Simulation summary

We ran r2SCAN+rVV10 on layered hexagonal (held flat) Al0.75Sc0.25N with Gd on 16.7% of the cation sites (stress-free, one quasi-random Al28Sc12Gd8N48 cell) (remark: not checked against measurements) and found that its energy relative to the wurtzite phase is 141.9 meV per formula unit.
We ran DFT-LDA on Ca/Si co-doped zinc-blende AlN (16.7% Ca and 16.7% Si, as fractions of cation sites) (0 GPa, Al32Ca8Si8N48 quasirandom supercell, single configuration) (remark: not checked against measurements) and found that its energy relative to the wurtzite phase is 59.7 meV per formula unit.
We ran HSE06 on r2SCAN+rVV10 geometries on zinc blende Al0.83Sc0.17N with In on 4.17% of the cation sites (stress-free, one quasi-random Al38Sc8In2N48 cell) (remark: not checked against measurements) and found that its energy relative to the wurtzite phase is 73.3 meV per formula unit.
We ran r2SCAN+rVV10 on zinc blende GaN doped with Si on 12.5% of cation sites, charge-compensated by cation vacancies on 4.17% of cation sites (0 GPa, Ga40Si6N48 quasirandom supercell, single configuration) (remark: not checked against measurements) and found that its energy relative to the wurtzite phase is 13.8 meV per formula unit.
We ran r2SCAN+rVV10 on Zn/W co-doped rocksalt AlN with 25% Zn and 8.33% W on the cation sites (0 GPa, Al32Zn12W4N48 quasirandom supercell, single configuration) (remark: this method missed its lab check) and found that its energy relative to the wurtzite phase is 293.2 meV per formula unit.
We ran r2SCAN+rVV10 on rock salt Al0.75Sc0.25N with P on 8.33% of the anion sites (0 GPa, Al36Sc12P4N44 quasirandom supercell, single configuration) (remark: this method missed its lab check) and found that its energy relative to the wurtzite phase is 293.7 meV per formula unit.
When sphalerite-structure ZnO:Sr (25 at.% of cations) (0 GPa, Zn36Sr12O48 quasirandom supercell, single configuration) is calculated with DFT-LDA (remark: not checked against measurements), the energy relative to the wurtzite phase is 44.1 meV per formula unit.
When rock salt Al0.75Sc0.25N with Y on 4.17% of the cation sites (stress-free, one quasi-random Al34Sc12Y2N48 cell) is calculated with r2SCAN meta-GGA (remark: the same calculation in r2SCAN+rVV10 missed its lab check), the energy relative to the wurtzite phase is 237.0 meV per formula unit.
We ran HSE06 on r2SCAN+rVV10 geometries on Mg/Hf co-doped rocksalt GaN with 4.17% Mg and 4.17% Hf on the cation sites (0 GPa, Ga44Mg2Hf2N48 quasirandom supercell, single configuration) (remark: the same calculation in r2SCAN+rVV10 missed its lab check) and found that its energy relative to the wurtzite phase is 820.3 meV per formula unit.
We ran r2SCAN meta-GGA on zinc blende AlN with Ga on 66.7% of the cation sites (stress-free, one quasi-random Ga32Al16N48 cell) (remark: not checked against measurements) and found that its energy relative to the wurtzite phase is 20.3 meV per formula unit.
We ran DFT-LDA on Li/In co-doped zinc-blende ZnO (4.17% Li and 4.17% In, as fractions of cation sites) (0 GPa, Zn44Li2In2O48 quasirandom supercell, single configuration) (remark: not checked against measurements) and found that its energy relative to the wurtzite phase is 23.2 meV per formula unit.
We ran HSE06 on r2SCAN+rVV10 geometries on layered hexagonal phase of Al0.67Sc0.33N with titanium on 12.5% of the cation sites and a compensating cation-vacancy concentration of 4.17% of those sites, constrained to stay flat (0 GPa, Al24Sc16Ti6N48 quasirandom supercell, single configuration) (remark: not checked against measurements) and found that its energy relative to the wurtzite phase is 11.3 meV per formula unit.
We ran DFT-LDA on rock salt AlN with B on 6.25% of the cation sites (stress-free, one quasi-random Al45B3N48 cell) (remark: the same calculation in r2SCAN+rVV10 missed its lab check) and found that its energy relative to the wurtzite phase is 266.6 meV per formula unit.
When sphalerite-structure AlN:Gd (25 at.% of cations) (0 GPa, Al36Gd12N48 quasirandom supercell, single configuration) is calculated with DFT (PBEsol) (remark: not checked against measurements), the energy relative to the wurtzite phase is 102.3 meV per formula unit.
We ran DFT (PBEsol) on sphalerite-structure Ga0.75Sc0.25N:In (16.7 at.% of cations) (0 GPa, Ga28Sc12In8N48 quasirandom supercell, single configuration) (remark: not checked against measurements) and found that its energy relative to the wurtzite phase is 41.5 meV per formula unit.
When Li/B co-doped zinc-blende ZnO (16.7% Li and 16.7% B, as fractions of cation sites) (0 GPa, Zn32Li8B8O48 quasirandom supercell, single configuration) is calculated with DFT-LDA (remark: not checked against measurements), the energy relative to the wurtzite phase is -5.8 meV per formula unit.
We ran HSE06 on r2SCAN+rVV10 geometries on Be-doped rocksalt GaN with 12.5% cation substitution and charge-compensating vacancies on 4.17% of the nitrogen sites (0 GPa, Ga42Be6N46 quasirandom supercell, single configuration) (remark: the same calculation in r2SCAN+rVV10 missed its lab check) and found that its energy relative to the wurtzite phase is 849.3 meV per formula unit.
We ran DFT-LDA on zinc blende GaN with Zn on 25% of the cation sites and Hf on 25% of the cation sites (stress-free, one quasi-random Ga24Zn12Hf12N48 cell) (remark: not checked against measurements) and found that its energy relative to the wurtzite phase is 24.8 meV per formula unit.
When zinc blende Al0.75Sc0.25N doped with Si on 12.5% of cation sites, charge-compensated by cation vacancies on 4.17% of cation sites (0 GPa, Al28Sc12Si6N48 quasirandom supercell, single configuration) is calculated with DFT (PBEsol) (remark: not checked against measurements), the energy relative to the wurtzite phase is 81.6 meV per formula unit.
We ran HSE06 on r2SCAN+rVV10 geometries on layered hexagonal (held flat) Al0.67Sc0.33N with Ga on 25% of the cation sites (stress-free, one quasi-random Al20Sc16Ga12N48 cell) (remark: not checked against measurements) and found that its energy relative to the wurtzite phase is 138.6 meV per formula unit.
When halite-type Al0.67Sc0.33N with indium replacing 12.5% of the host cations (0 GPa, Al26Sc16In6N48 quasirandom supercell, single configuration) is calculated with HSE06 on r2SCAN+rVV10 geometries (remark: the same calculation in r2SCAN+rVV10 missed its lab check), the energy relative to the wurtzite phase is 192.8 meV per formula unit.
We ran HSE06 on r2SCAN+rVV10 geometries on halite-type AlN with indium replacing 33.3% of the host cations (0 GPa, Al32In16N48 quasirandom supercell, single configuration) (remark: the same calculation in r2SCAN+rVV10 missed its lab check) and found that its energy relative to the wurtzite phase is 560.3 meV per formula unit.
We ran r2SCAN+rVV10 on rock salt Ga0.75Sc0.25N with B on 12.5% of the cation sites (stress-free, one quasi-random Ga30Sc12B6N48 cell) (remark: this method missed its lab check) and found that its energy relative to the wurtzite phase is 417.6 meV per formula unit.
When halite-type Al0.83Sc0.17N with gadolinium replacing 8.33% of the host cations (0 GPa, Al36Sc8Gd4N48 quasirandom supercell, single configuration) is calculated with DFT-LDA (remark: the same calculation in r2SCAN+rVV10 missed its lab check), the energy relative to the wurtzite phase is 162.3 meV per formula unit.